Calculated properties

[vdW-DF2] AsSe2 (C2/m, #12), 2D slab, layer number N = 1 (remark: doubtful: it includes the strain energy of another functional's geometry): E_form = 0.14 eV/atom
[r²SCAN] Sc2FeCo3 (P63/mmc), (10-10) surface, 8.4 Å film (remark: doubtful): workfunction = 3.28 eV
[GGA-PBEsol] Sc5Y3C2N2S4 (Cm, #8): DOS within ~0.4 eV of EF = 0.242 states/eV per atom, ΔE_mix vs. P2/m Y4CNS2 and P2/m Sc4CNS2 = 35.78 meV atom⁻¹
[GGA-PBEsol] Cu2MgSiSe3Te (Cm, #8), (0 1 0) slab, 4.1 Å thick layer: theoretical VBM–CBM gap = 1.67 eV
[r²SCAN+D3(BJ)-ATM] Sr2OTe (Cmcm, #63), (1 1 0) slab, 8.1 Å thick layer: surface formation energy = 0.73 J m-2
[r²SCAN] WMn2Ga (P4/mmm) (remark: doubtful; without LO-TO splitting): maximum zone-center phonon frequency (no LO-TO splitting) = 245 cm-1
[r²SCAN] Zn3Cd2S2Se3 (Cm, #8), neutral sulfur antisite on the selenium site (next to 4 Zn), 30 atoms per supercell: average outward displacement of the defect's nearest neighbors = -0.086 Å, largest atomic shift in the host crystal = 0.090 Å
[GGA-PBEsol] InAg2Sr2 (C2/c, #15), (1 0 0) slab, 10.2 Å thick layer: DOS within ~0.2 eV of EF = 0.615 states/eV per atom